First-principles data

Cu4Zn2Sn2Se7S in P1 was studied in HSE06 hybrid DFT, where its calculated bandgap equals 0.76 eV. Within r2SCAN meta-GGA, MoRhTa6 in #65 (at the lattice parameters of V6MoRh) is found to have a calculated bandgap of 0.00 eV. Within rVV10, Ba3SrTe2Br4 in Pm is found to have a calculated bandgap of 2.47 eV. Ca2O6Os in #147 was studied in EV93, where its calculated bandgap equals 1.18 eV. Zr6GaSi in Pm-3 (on the lattice of Nb6GaSi) was studied in HSE06 hybrid DFT, where its calculated bandgap equals 0.00 eV. Mg5O6Zn in #123 was studied in HSE06 hybrid DFT, where its calculated bandgap equals 4.70 eV. Within HSE06 hybrid DFT, zinc-blende strontia in #216 is found to have a calculated bandgap of 3.85 eV. When SrO (NaCl type, Fm-3m) is measured, the band gap is 6.0 eV (approximate). Within DD-PBE0, In2N5Sc2Y in #8 is found to have a calculated bandgap of 2.04 eV.